DFT results

formula & symmetry & case & theory & remark & gallium-69 contact hyperfine constant [MHz] & Ga-69 dipolar hyperfine constant A_dip (A∥ = A_iso + 2A_dip) [MHz] \\
\hline
wurtzite gallium mononitride & - & Si_{Ga}-Fe_{Ga} complex, charge +1, spin 5/2, about C1 symmetry, nucleus: Ga with 4 N at 1.95 Å, 3.2 Å from the atom with the most spin & HSE06 & the isotropic part lacks core polarization & 6.69 & 1.04 \\
β-Ga2O3 & C2/m & C on O's site, charge -1, spin 1/2, on the O site with 3 Ga at a mean 1.87 Å, about Cs symmetry, nucleus: Ga with 6 O at 1.94 to 2.12 Å, 3.43 Å from the atom with the most spin & HSE06 & the isotropic part lacks core polarization & -7.18 & 0.34 \\
zinc-blende gallium monoarsenide & - & V_{As}-C_{As} complex, charge -1, spin 1/2, about C1 symmetry, nucleus: Ga with 3 As at 2.48 to 2.49 Å, with the most spin & r2SCAN on HSE06 geometries & this charge is never the stable one; the isotropic part lacks core polarization; in a test radical the isotropic part was over 25% off the all-electron value & 1921 & 70.4 \\